antiparallel bilayer of H-MoTe2 in AbA BaB stacking, atomic planes listed from the bottom, A/B/C for anions and a/b/c for cations by r2SCAN+rVV10 -> interlayer distance between facing atomic planes 3.527 Å, ω<sub>shear</sub> (rigid layers) 16.3 1/cm, interlayer breathing mode of rigid layers 25.0 1/cm
van der Waals stack of two oppositely oriented PtSe<sub>2</sub> monolayers in the AbC AcB arrangement, 4 GPa out-of-plane compression, bottom-to-top site notation, anions capitalized by optB86b-vdW (remark: not checked against measurements; sensitive to the choice of valence shells) -> interlayer distance between facing atomic planes 2.472 Å